DFT results

Within DD-r2SCAN, a selenium dopant on an oxygen site in indium gallium zinc oxide InGaZnO₄ (P2/m) (with its cations ordered, on the O site with 1 Ga + 3 In neighbours at a mean 2.15 Å, net spin 1 μB at charge +3 and 0 μB at charge +2, in a metastable form at charge +2) (remark: it has rearranged away from the named sites; one charge is never the lowest (negative U); an unsure charge correction) is found to have a (3+/2+) triple donor level above the valence band of 1.09 eV and a (3+/2+) triple donor level below the conduction band of 2.99 eV.
Within LDA on r2SCAN geometries, the I1 stacking fault on (0001) in gallium nitride GaN (P6₃mc) (under 3% tensile strain along the plane's normal, counting the work against that constant stress) (remark: not checked against measurements) is found to have a planar fault energy of 16.4 mJ/m².
Within r2SCAN meta-GGA, a phosphorus dopant on a tungsten site in tungsten oxide WO₃ (P2₁/c) is found to have a P–O nearest-neighbour bond length for charge +3 of 1.50 Å, a displacement of P from the lattice site in charge state +3 of 0.78 Å, a P–O nearest-neighbour bond length for charge +2 of 1.48 Å, a displacement of P from the lattice site in charge state +2 of 0.75 Å, a P–O nearest-neighbour bond length for charge -1 of 1.51 Å and a displacement of P from the lattice site in charge state -1 of 0.52 Å.
the step in which adsorbed Al(C₂H₅)₂ and adsorbed TiF₄ react to give adsorbed Al(C₂H₅)₂F and adsorbed TiF₃ on Al-terminated Al₃Ti(110) was studied in optB88-vdW//rev-vdW-DF2 (remark: this method puts whole depositions too far uphill), where its ΔE of reaction with adsorbates at infinite separation equals 0.55 eV.
P42/nmc tetragonal HfO₂, Al on 6.25% of cation sites, compensating O vacancies on 1.56% of O sites (clamped to the polar phase's (001) plane at 0% biaxial strain, in its own lowest orientation, one quasi-random Hf30Al2O63 cell) was studied in DFT-LDA (remark: not checked against measurements; the tetragonal cell is distorted, and is tetragonal only on average), where its mean optical dielectric constant equals 5.03.
Within r2SCAN ΔSCF on r2SCAN+rVV10 geometries, a surface O atom (bonded to H and Si, and to La of the adsorbate; level with the adsorbate-free surface's top heavy atom) beside the adsorbed product of the step La-O-H* + Hf(NMe2)4 → La-O-Hf(NMe2)3* + HNMe2 (earlier: LaCp3 binds at O-H and loses Cp as CpH, then H2O replaces the grafted group's Cp with OH, releasing CpH (twice)) on (101) surface of α-cristobalite SiO₂ with a single-silanol density of 4.9 nm⁻² (coverage 0.61 per nm²) (remark: its lab check passed, but had no case like this; the product may have lower forms) is found to have an O 1s binding energy (referenced to the vacuum level of the adsorbate-free surface, calibrated to one measured line) of 539.01 eV, a XPS chemical shift of O 1s from the substrate component of 1.04 eV, a ΔBE_initial(O 1s) vs. substrate peak of 0.81 eV and a final-state (screening) contribution to the O 1s binding energy shift from the substrate line of 0.23 eV.
Within optB88-vdW//rev-vdW-DF2, SiF₄* -> SiF₃* + F* on RhSi(011) with the MnP structure, Si-terminated, in the b < a < c setting (remark: not checked against measurements) is found to have a ΔE of reaction with adsorbates at infinite separation of -1.00 eV.
Within PBE0-D3(BJ)//ωB97X-D3(BJ), the gas-phase ion-pair formation e⁻ + 1,3-C4H6 → C2H3⁺ + C2H3⁻ + e⁻ (parent molecule: 1,3-butadiene) (remark: not checked against measurements) is found to have a 0 K thermochemical limit for the reaction of 13.05 eV.
Within r2SCAN meta-GGA, ZrSi2 (Cmcm) (r2SCAN structure, axes c < a < b) is found to have a Sharvin conductance per unit area through the (001) plane of 0.372 ×10¹⁵ S/m², a Sharvin conductance per unit area through the (100) plane of 0.329 ×10¹⁵ S/m², a Sharvin conductance per unit area through the (010) plane of 0.208 ×10¹⁵ S/m², a Sharvin conductance per unit area through the (110) plane of 0.325 ×10¹⁵ S/m², a Sharvin conductance per unit area through the (101) plane of 0.343 ×10¹⁵ S/m² and a Sharvin conductance per unit area through the (011) plane of 0.367 ×10¹⁵ S/m².
Within r2SCAN+rVV10, a single Al adatom on monolayer MoS2 under 1.5% of biaxial tension (remark: may depend on the cell and k-mesh) is found to have an adatom–S bond length (shortest) at the most stable site of 2.56 Å, an adatom height at the lowest-energy site, relative to the outermost atom of the clean surface of 1.74 Å, an atoms-in-molecules (AIM) charge at the lowest-energy site of 1.02 e and an unsigned Hirshfeld spin moment of the adatom in its ground-state adsorption site of 0.01 μB.
the aqueous cleavage of the Si-O bond of Si(OH)-O at a corner of the cage Si4O6, whose other corners bear H (a cluster model of SiO2) by HF (3 further explicit waters, etchant at 1 mol/L, associative path) was studied in LC-ωPBE-D3(BJ)/SMD//B3LYP-D4 (remark: this method missed its lab check), where its ΔG‡(25 °C, largest rise from reactants or any earlier minimum) equals 45.3 kJ/mol and its log10 of the Eyring rate constant per bond (s⁻¹) at 25 °C and 1 M etchant equals 4.9.
Within r2SCAN on r2SCAN+rVV10 geometries, reacted HI (split into I (on Ir) and H (on O)) on Ir(111), with a quarter layer of O in fcc hollows (2×2) (coverage 0.98 per nm²) (remark: other products may be lower) is found to have a surface work function in the presence of the adsorbate of 5.18 eV.